DFT results

r2SCAN+rVV10 run on antiparallel bilayer of HfSe2 on GaSe sliding from AbbA BaC to AbbA CbA stacking, stacking order: bottom → top, anions: uppercase, in-plane lattices: strained to match (remark: not checked against measurements; the shear stress is rough) finished: peak interlayer shear stress (out of AbbA CbA stacking) = 352 MPa
r2SCAN+rVV10 run on antiparallel-stacked SnS2 bilayer (interlayer sliding, AbC AcB → AbC BaC), under -4% biaxial strain, stacking listed bottom to top, anions in uppercase (remark: not checked against measurements) finished: peak interlayer shear stress τ_max = 300 MPa, monolayer (1L) 2D stiffness C11 = 110.2 N/m, monolayer (1L) 2D stiffness C12 = 31.9 N/m
LDA run on an antiparallel bilayer of GaSe-type AlTe on InSe sliding from AbbA BaaB to AbbA CbbC stacking, sites lettered from the bottom, anions in capitals, strained to a common lattice (remark: not checked against measurements) finished: peak interlayer shear stress (out of AbbA CbbC stacking) = 361 MPa
LDA run on parallel-stacked heterobilayer of PtSe2 on HfSe2 switched from AbC AbC to AbC BcA by interlayer sliding, stacking order: bottom → top, anions: uppercase, in-plane lattices: strained to match (remark: not checked against measurements) finished: peak interlayer shear stress (out of AbC AbC stacking) = 864 MPa
r2SCAN+rVV10 run on parallel bilayer of SnS2 on H-MoTe2 sliding from AbA BcA to AbA CaB stacking, stacking order: bottom → top, anions: uppercase, in-plane lattices: strained to match (remark: not checked against measurements; rough, as the gap is nearly or fully closed) finished: peak interlayer shear stress (out of AbA BcA stacking) = 523 MPa
LDA run on antiparallel bilayer of MoSe2 on WSe2 sliding from AbA BaB to AbA CbC stacking, stacking order: bottom → top, anions: uppercase, in-plane lattices: strained to match (remark: not checked against measurements) finished: maximum interlayer shear stress for sliding out of AbA BaB stacking = 829 MPa
r2SCAN+rVV10 run on bilayer of WSSe (S-W-Se from the bottom) on WSSe (Se-W-S from the bottom) sliding from AbA BaB to AbA CbC stacking, site order: bottom to top, uppercase = anion (remark: not checked against measurements) finished: maximum interlayer shear stress for sliding out of AbA BaB stacking = 504 MPa
r2SCAN+rVV10 run on parallel bilayer of ZrS2 on H-MoTe2 sliding from AbA BcA to AbA CaB stacking, stacking order: bottom → top, anions: uppercase, in-plane lattices: strained to match (remark: not checked against measurements; rough, as the gap is nearly or fully closed) finished: peak interlayer shear stress (out of AbA BcA stacking) = 510 MPa
r2SCAN+rVV10 run on antiparallel-stacked HfS2 bilayer (interlayer sliding, AbC AcB → AbC BaC), under -2% biaxial strain, stacking listed bottom to top, anions in uppercase (remark: not checked against measurements) finished: peak interlayer shear stress τ_max = 253 MPa, monolayer (1L) 2D stiffness C11 = 101.7 N/m, monolayer (1L) 2D stiffness C12 = 21.2 N/m
r2SCAN+rVV10 run on bilayer of GaSe-type Ga2SSe (Se-Ga-Ga-S from the bottom) on H-MoTe2 sliding from AbA BaaB to AbA CbbC stacking, stacking order: bottom → top, anions: uppercase, in-plane lattices: strained to match (remark: not checked against measurements; the shear stress is rough) finished: peak interlayer shear stress (out of AbA BaaB stacking) = 394 MPa
LDA run on an antiparallel bilayer of HfS2 on ZrS2 sliding from AbC AcB to AbC BaC stacking, sites lettered from the bottom, anions in capitals, strained to a common lattice (remark: not checked against measurements) finished: peak interlayer shear stress (out of AbC AcB stacking) = 260 MPa
LDA run on antiparallel bilayer of GaS on H-MoTe2 sliding from AbA BaaB to AbA CbbC stacking, stacking order: bottom → top, anions: uppercase, in-plane lattices: strained to match (remark: not checked against measurements) finished: peak interlayer shear stress (out of AbA BaaB stacking) = 509 MPa
LDA run on bilayer of H-MoSTe (Te-Mo-S from the bottom) on WSe2 sliding from AbA BcB to AbA CaC stacking, stacking order: bottom → top, anions: uppercase, in-plane lattices: strained to match (remark: not checked against measurements) finished: maximum interlayer shear stress for sliding out of AbA CaC stacking = 602 MPa